Simulation summary

Calculations on an In atom (neighbours O at 1.98, 2.06 and 2.09 Å; H at 1.90 Å; nearest metal Zn at 3.31 Å; 1.9 Å from the defect) at an O vacancy holding one H (charge 0; as H on metal; the missing O was bonded to 2 In, 1 Ga and 1 Zn; nearest metals Zn at 1.7 Å, Ga at 1.9 Å, In at 2.3 Å, In at 2.6 Å and In at 3.9 Å) in low-density a-InGaZnO$_4$ (ρ = 5.24 g/cm³) with HSE06 on r²SCAN geometries (remark: a learned potential made the glass; this form is never the stable one in HSE06) yield an atomic s spin population ρ$_s$ in the PAW sphere of 0.017 electrons, a p component of the local spin magnetization in the PAW sphere of 0.028 electrons and a local d spin magnetization in the PAW sphere of 0.007 electrons. Calculations on a Ga atom (neighbours O at 1.83, 1.84, 1.86 and 1.87 Å; nearest metal Ga at 3.06 Å; 2.59 Å from the defect) at interstitial H (charge 0; as unbonded H; nearest metals Zn at 2.4 Å, Ga at 2.6 Å, Ga at 2.7 Å, Ga at 2.7 Å and Ga at 2.8 Å) in amorphous Ga-Zn oxide (Ga:Zn = 5:1) with r2SCAN (remark: a learned potential made the glass; this form is never the stable one in HSE06) yield an atomic s spin population ρ$_s$ in the PAW sphere of -0.002 electrons, a p component of the local spin magnetization in the PAW sphere of -0.003 electrons and a local d spin magnetization in the PAW sphere of 0.001 electrons. Calculations on an O atom (neighbours Zn at 1.88 Å (which has 3 O), Zn at 1.97 Å (4 O), In at 2.00 Å (4 O); 2.32 Å from the defect) at an O vacancy holding one H (charge 0; as H on metal; the missing O was bonded to 2 In and 1 Zn; nearest metals Zn at 1.9 Å, In at 1.9 Å, In at 2.9 Å, In at 2.9 Å and Ga at 3.2 Å) in In-Ga-Zn oxide (amorphous, 4:2:3 metal atomic ratio) with r2SCAN (remark: a learned potential made the glass; this form is never the stable one in HSE06) yield an atomic s spin population ρ$_s$ in the PAW sphere of 0.002 electrons and a p component of the local spin magnetization in the PAW sphere of 0.052 electrons. Calculations on an H atom (neighbours Ga at 1.63 Å (which has 3 O), Zn at 1.87 Å (3 O); nearest O at 2.77 and 2.81 Å) at an O vacancy holding one H (charge 0; as H on metal; the missing O was bonded to 2 Ga and 1 Zn; nearest metals Zn at 1.7 Å, Ga at 1.8 Å, Ga at 2.2 Å, Zn at 3.8 Å and Zn at 3.8 Å) in amorphous Ga-Zn oxide (Ga:Zn = 2:1) with HSE06 on r²SCAN geometries (remark: a learned potential made the glass; the structure isn't a minimum in HSE06; it may ionize in a larger cell; this form is never the stable one in HSE06) yield an atomic s spin population ρ$_s$ in the PAW sphere of 0.007 electrons. Calculations on an H atom (neighbours Zn at 1.68 Å (which has 4 O), In at 2.02 Å (4 O); nearest O at 2.69 and 2.78 Å) at an O vacancy holding one H (charge 0; as H on metal; the missing O was bonded to 1 In, 1 Ga and 1 Zn; nearest metals Ga at 1.8 Å, Zn at 2.2 Å, In at 2.5 Å, Zn at 3.2 Å and Ga at 3.2 Å) in In-Ga-Zn oxide (amorphous, 1:2:1 metal atomic ratio) with LAK on r²SCAN geometries (remark: a learned potential made the glass; this form is never the stable one in HSE06) yield an atomic s spin population ρ$_s$ in the PAW sphere of 0.011 electrons. Calculations on a Ga atom (neighbours O at 1.84, 1.85, 1.86 and 1.91 Å; nearest metal In at 2.92 Å; 3.78 Å from the defect) at an O vacancy holding one H (charge 0; as H on metal; the missing O was bonded to 1 In and 2 Ga; nearest metals Ga at 2.0 Å, Ga at 2.3 Å, In at 2.4 Å, In at 2.7 Å and In at 3.5 Å) in amorphous In-Ga mixed oxide with a molar In-to-Ga ratio of 1:1 with r2SCAN (remark: a learned potential made the glass; this form is never the stable one in HSE06) yield an atomic s spin population ρ$_s$ in the PAW sphere of 0.004 electrons, a p component of the local spin magnetization in the PAW sphere of 0.007 electrons and a local d spin magnetization in the PAW sphere of 0.001 electrons. With r2SCAN, we obtain for a Zn atom (neighbours O at 1.98, 2.09 and 2.10 Å; H at 1.75 Å; nearest metal Ga at 2.74 Å; 1.68 Å from the defect) at an O vacancy holding one H (charge 0; as H on metal; the missing O was bonded to 2 Ga and 1 Zn; nearest metals Zn at 1.7 Å, Ga at 2.1 Å, Ga at 2.1 Å, Ga at 3.4 Å and Zn at 3.4 Å) in amorphous Ga-Zn oxide (Ga:Zn = 1:2) (remark: a learned potential made the glass; it may ionize in a larger cell; this form is never the stable one in HSE06) an atomic s spin population ρ$_s$ in the PAW sphere of 0.008 electrons, a p component of the local spin magnetization in the PAW sphere of 0.012 electrons and a local d spin magnetization in the PAW sphere of 0.014 electrons.